Relaxed structures from a DFT study of Mg on Si's site next to Sc on Si's site in SiC (P63mc); 4H polytype, on the hexagonal site of Si and the quasi-cubic site of Si

They can include metastable forms, forms that only their symmetry keeps from distorting, and reference structures, such as a clean host or a free molecule. Many lattices were held, and may come from another functional. Learned potentials proposed many of the starting structures, and made any amorphous part.

A supercell with the defect (80 C, 1 Mg, 1 Sc and 78 Si atoms, net moment 3 μB), relaxed in HSE06:
160
Lattice="-6.1558 10.6622 0 7.6948 -2.6655 -10.0772 -12.3116 -5.3311 0" pbc="T T T"
Si -4.616 -7.978 -10.075
Si 1.543 -2.658 -10.072
Si -4.705 2.654 -10.045
Si -3.103 5.402 -10.038
C -6.157 -5.331 -8.187
C -3.076 -5.33 -8.19
C -7.692 -2.667 -8.186
C -4.617 -2.669 -8.187
C -1.537 -2.663 -8.188
C 1.542 -2.659 -8.183
C 4.615 -2.665 -8.191
C -9.234 0 -8.188
C -6.162 -0.003 -8.195
C -3.077 0.002 -8.196
C 0 0.004 -8.191
C 3.073 0.004 -8.193
C -10.775 2.671 -8.185
C -7.703 2.66 -8.191
C -4.635 2.656 -8.164
C 1.541 2.668 -8.189
C -6.151 5.333 -8.194
C 0.002 5.335 -8.188
C -3.075 5.353 -8.158
C -1.545 2.673 -8.034
Si -4.617 -6.218 -7.561
Si -6.158 -3.554 -7.562
Si -3.075 -3.553 -7.563
Si 0.002 -3.55 -7.562
Si -7.698 -0.891 -7.56
Si -4.616 -0.882 -7.576
Si -1.539 -0.881 -7.564
Si 1.533 -0.883 -7.559
Si 4.607 -0.89 -7.574
Si -9.241 1.775 -7.56
Si -6.167 1.768 -7.553
Si 3.075 1.78 -7.56
Si -7.69 4.439 -7.576
Si -4.614 4.442 -7.558
Si 1.536 4.442 -7.559
Si -0.003 7.108 -7.561
Si -3.075 1.779 -7.537
Si -0.008 1.785 -7.543
Si -1.536 4.442 -7.534
Si -3.079 7.121 -7.541
C -7.718 -6.23 -5.686
C -9.233 -3.555 -5.661
C -6.159 -3.554 -5.667
C -3.076 -3.555 -5.663
C -10.774 -0.888 -5.659
C -7.697 -0.89 -5.662
C -4.619 -0.871 -5.69
C -1.542 -0.882 -5.669
C 1.531 -0.889 -5.663
C -12.318 1.779 -5.666
C -9.238 1.776 -5.665
C -6.157 1.77 -5.667
C -10.771 4.445 -5.66
C -7.673 4.431 -5.686
C -4.606 4.437 -5.667
C -6.156 7.108 -5.667
C -3.084 7.112 -5.652
C -3.091 1.77 -5.643
C 0.014 1.772 -5.643
C -1.536 4.461 -5.639
Si -6.176 -5.339 -5.08
Si -4.619 -2.646 -5.078
Si -7.688 2.656 -5.056
Si -1.537 2.668 -5.051
Si -9.21 5.321 -5.068
Si -6.138 5.328 -5.054
Si -10.771 -2.665 -5.034
Si -7.697 -2.665 -5.04
Si -1.536 -2.655 -5.05
Si -12.31 0.004 -5.033
Si -9.235 -0.001 -5.039
Si -6.156 0 -5.047
Si -3.079 0.003 -5.039
Si -0.001 0.004 -5.036
Si 3.067 0 -5.045
Si -10.78 2.661 -5.049
Si -4.617 2.661 -5.037
Si -3.073 5.334 -5.033
Si -4.62 8 -5.036
Si -1.543 7.994 -5.04
C -9.266 -5.336 -3.155
C -4.617 -2.46 -3.234
C -6.155 0.015 -3.16
C -13.867 2.645 -3.15
C -7.658 2.637 -3.18
C -10.785 2.65 -3.167
C -1.536 2.669 -3.153
C -12.512 5.219 -3.235
C -8.995 5.196 -3.203
C -6.103 5.319 -3.177
C -7.688 8.014 -3.169
C -10.772 -2.662 -3.144
C -7.699 -2.664 -3.146
C -12.307 -0.005 -3.146
C -9.233 -0.001 -3.147
C -3.069 0.015 -3.149
C -0.007 0.003 -3.148
C -4.611 2.664 -3.149
C -3.07 5.326 -3.148
C -4.62 7.995 -3.146
Mg -10.756 6.201 -2.59
Si -10.789 -4.436 -2.517
Si -7.736 -4.438 -2.515
Si -12.312 -1.779 -2.519
Si -9.238 -1.774 -2.515
Si -6.171 -1.761 -2.512
Si -3.056 -1.757 -2.514
Si -13.845 0.873 -2.515
Si -10.775 0.876 -2.512
Si -7.693 0.876 -2.512
Si -4.612 0.891 -2.518
Si -1.533 0.9 -2.518
Si -12.322 3.52 -2.512
Si -9.219 3.456 -2.523
Si -15.396 3.552 -2.518
Si -6.144 3.553 -2.523
Si -3.071 3.551 -2.519
Si -4.59 6.22 -2.512
Si -7.591 6.254 -2.523
Si -6.15 8.897 -2.512
C -9.231 3.321 -0.704
C -7.483 6.338 -0.703
C -10.782 -4.43 -0.623
C -12.318 -1.79 -0.623
C -9.236 -1.775 -0.621
C -6.174 -1.747 -0.625
C -10.791 0.849 -0.62
C -13.836 0.881 -0.622
C -7.676 0.861 -0.621
C -4.613 0.89 -0.623
C -1.541 0.891 -0.622
C -12.313 3.549 -0.621
C -15.388 3.554 -0.625
C -6.154 3.557 -0.629
C -3.073 3.553 -0.623
C -13.905 6.221 -0.625
C -4.566 6.219 -0.619
C -9.229 8.886 -0.62
C -6.132 8.928 -0.619
C -11.019 6.358 -0.532
Sc -9.238 5.335 -0.105
Si -10.775 -2.662 -0.004
Si -7.702 -2.662 -0.003
Si -15.368 -0.004 0.001
Si -12.315 -0.022 0
Si -9.232 -0.003 -0.002
Si -3.076 0.003 -0.003
Si -10.775 2.622 -0.01
Si -7.688 2.634 -0.009
Si -16.924 2.666 -0.002
Si -13.855 2.657 -0.004
Si -4.618 2.669 -0.006
Si -1.542 2.66 -0.002
Si -15.421 5.326 -0.002
Si -6.114 5.347 -0.009
Si -7.656 8.02 -0.006

A supercell with the defect (80 C, 1 Mg, 1 Sc and 78 Si atoms, net moment 1 μB), relaxed in HSE06:
160
Lattice="-6.1558 10.6622 0 7.6948 -2.6655 -10.0772 -12.3116 -5.3311 0" pbc="T T T"
Si -4.617 -7.982 -10.075
Si -0.011 -5.326 -10.076
Si 1.544 -2.652 -10.069
Si -7.73 2.656 -10.075
Si -4.713 2.649 -10.027
Si -3.101 5.41 -10.024
C -6.156 -5.331 -8.187
C -3.075 -5.331 -8.191
C -7.692 -2.668 -8.187
C -4.616 -2.669 -8.187
C -1.536 -2.664 -8.189
C 1.542 -2.659 -8.182
C 4.615 -2.665 -8.191
C -9.235 -0.001 -8.188
C -6.163 -0.003 -8.194
C -3.077 0.002 -8.197
C 0 0.005 -8.193
C 3.074 0.004 -8.194
C -10.775 2.67 -8.185
C -7.703 2.659 -8.191
C -4.641 2.652 -8.157
C 1.54 2.668 -8.19
C -6.151 5.333 -8.194
C 0.002 5.335 -8.188
C -3.075 5.357 -8.153
C -1.549 2.675 -8.06
Si -4.613 -6.219 -7.56
Si -6.158 -3.553 -7.565
Si -3.073 -3.556 -7.562
Si 0.002 -3.551 -7.56
Si -7.699 -0.892 -7.56
Si -4.615 -0.881 -7.579
Si -1.538 -0.881 -7.565
Si 1.531 -0.881 -7.56
Si 4.608 -0.89 -7.577
Si -9.241 1.774 -7.558
Si -0.013 1.788 -7.553
Si 3.073 1.78 -7.562
Si -7.689 4.437 -7.571
Si -4.615 4.442 -7.555
Si 1.536 4.441 -7.56
Si -0.002 7.107 -7.561
Si -6.17 1.766 -7.547
Si -3.074 1.78 -7.54
Si -1.536 4.441 -7.537
Si -3.079 7.123 -7.538
C -7.719 -6.232 -5.686
C -9.233 -3.555 -5.662
C -6.157 -3.554 -5.667
C -3.074 -3.558 -5.664
C -10.774 -0.889 -5.66
C -7.697 -0.891 -5.662
C -4.618 -0.867 -5.694
C -1.542 -0.882 -5.67
C 1.531 -0.889 -5.664
C -12.318 1.778 -5.666
C -9.238 1.775 -5.664
C -6.159 1.769 -5.663
C -10.767 4.444 -5.661
C -7.675 4.431 -5.689
C -4.607 4.437 -5.665
C -6.156 7.107 -5.666
C -3.09 1.772 -5.645
C 0.011 1.773 -5.65
C -1.536 4.46 -5.642
C -3.084 7.113 -5.65
Si -6.171 -5.342 -5.093
Si -4.613 -2.644 -5.09
Si -7.689 2.66 -5.052
Si -1.537 2.669 -5.05
Si -6.141 5.326 -5.051
Si -7.697 -2.666 -5.042
Si -1.536 -2.656 -5.049
Si -12.31 0.003 -5.034
Si -9.236 -0.001 -5.04
Si -6.157 0 -5.048
Si -3.078 0.005 -5.041
Si -0.002 0.005 -5.039
Si 3.066 0 -5.047
Si -10.779 2.662 -5.048
Si -4.618 2.661 -5.037
Si 1.539 2.666 -5.037
Si -9.203 5.317 -5.043
Si -3.073 5.333 -5.033
Si -4.622 7.999 -5.035
Si -1.543 7.992 -5.04
C -9.269 -5.339 -3.156
C -4.617 -2.427 -3.248
C -6.154 0.016 -3.16
C -13.87 2.643 -3.15
C -7.664 2.639 -3.175
C -10.783 2.652 -3.166
C -1.535 2.67 -3.153
C -12.545 5.2 -3.248
C -9.054 5.231 -3.186
C -6.108 5.322 -3.172
C -7.688 8.011 -3.168
C -10.772 -2.663 -3.146
C -7.7 -2.666 -3.146
C -12.305 -0.004 -3.146
C -9.232 -0.001 -3.148
C -3.066 0.02 -3.15
C -0.006 0.002 -3.15
C -4.612 2.665 -3.149
C -3.07 5.326 -3.147
C -4.621 7.994 -3.146
Mg -10.793 6.223 -2.615
Si -10.792 -4.437 -2.518
Si -7.748 -4.435 -2.51
Si -12.312 -1.778 -2.52
Si -9.241 -1.773 -2.515
Si -6.178 -1.758 -2.51
Si -3.05 -1.752 -2.517
Si -13.845 0.87 -2.515
Si -10.773 0.879 -2.514
Si -7.696 0.882 -2.513
Si -4.61 0.894 -2.519
Si -1.531 0.902 -2.519
Si -15.398 3.549 -2.518
Si -12.321 3.51 -2.511
Si -9.218 3.485 -2.533
Si -6.146 3.556 -2.524
Si -3.071 3.551 -2.52
Si -7.617 6.239 -2.534
Si -4.595 6.217 -2.513
Si -6.152 8.893 -2.514
C -9.227 3.34 -0.701
C -7.504 6.325 -0.7
C -10.782 -4.432 -0.624
C -12.317 -1.789 -0.624
C -9.237 -1.775 -0.622
C -6.178 -1.749 -0.625
C -13.837 0.881 -0.622
C -10.789 0.854 -0.622
C -7.677 0.863 -0.622
C -4.612 0.89 -0.623
C -1.541 0.891 -0.623
C -15.389 3.553 -0.626
C -12.311 3.551 -0.619
C -6.152 3.556 -0.63
C -3.073 3.552 -0.623
C -13.907 6.223 -0.624
C -4.572 6.217 -0.62
C -11.094 6.4 -0.575
C -9.229 8.884 -0.62
C -6.134 8.923 -0.62
Sc -9.299 5.368 -0.142
Si -10.776 -2.663 -0.003
Si -15.372 -0.004 0
Si -12.313 -0.02 0
Si -9.232 -0.001 -0.001
Si -3.075 0.003 -0.002
Si -10.769 2.626 -0.009
Si -7.689 2.644 -0.009
Si -13.856 2.655 -0.003
Si -4.618 2.67 -0.007
Si -1.541 2.661 -0.002
Si -6.125 5.345 -0.011
Si -7.658 8.012 -0.007
Si -4.615 7.993 -0.003
